DFT results

crystal & space group & system & theory & result \\
\hline
Cu2ZnGeSeS3(001) slab & Cm & - & r2SCAN+rVV10 & specific surface energy 0.62 J/m^2 \\
Mg3(AsO4)2 & R-3m & - & hybrid DFT (HSE06) & theoretical band gap Eg 4.89 eV \\
B1 YAs & - & - & r2SCAN+rVV10 & incompressibility 84 GPa \\
hexagonal perovskite Ba5Nb4O15(0001) slab & - & - & HSE06, as a correction to r2SCAN+rVV10 & ionization energy of the lowest-energy surface (HSE06) 5.94 eV; depth of the HSE06 conduction band minimum below the vacuum level 1.82 eV \\
Fe4Ni5(107) slab & I4/mmm & - & DFT (r2SCAN) & work function φ 4.76 eV \\
Mn7ZnN2 & P4/mmm & - & optB86b-vdW & E_f -0.29 eV/atom \\
La3Mg3Ru2 & P4/mmm & - & r2SCAN+rVV10 & E_f -0.11 eV/atom \\
PdGa & Pnma & no spin & DFT (r2SCAN) & mass density 9.34 g/cm3; cohesive energy 4.03 eV/atom; density of states at the Fermi energy 0.39 per eV per atom \\
Ca5Si2O8(SO4) & Pnma & - & hybrid DFT (HSE06) & theoretical band gap Eg 6.20 eV \\
ScNi4P3 & P4/mmm & - & DFT (r2SCAN) & G 74 GPa; Young's modulus 196 GPa \\
Ta2Ga & I4/mcm & - & DFT (r2SCAN) & Wulff shape elongation 1; equilibrium morphology flatness 1.095; surface area fraction of the dominant form on the equilibrium crystal shape 43 %; average surface energy γ_avg of the Wulff particle 2.56 J/m^2; formation energy of a 5 nm nanoparticle 0.024 eV/atom; equilibrium morphology sphericity 0.97 \\
La3RhO6 & R-3 & - & DFT (r2SCAN) & volume 15.5 Å^3/atom \\